Computed values

ordered MgSe$_{0.5}$S$_{0.5}$ (120) (Pna2$_{1}$) was studied in r2SCAN, where its ionization potential equals 6.42 eV.
Within r2SCAN+rVV10, Ca$_{2}$Si (11$\bar{2}$1) (P6$_{3}$/mmc) is found to have an ionization potential of 3.36 eV.
Tl$_{2}$Ag$_{2}$HgZn$_{3}$As$_{4}$Se$_{12}$ (10$\bar{1}$) (C2) was studied in r2SCAN, where its ionization potential equals 5.45 eV.
Within r2SCAN+rVV10, LiBiTe$_{2}$ (100) (Fdd2) is found to have an ionization potential of 5.27 eV.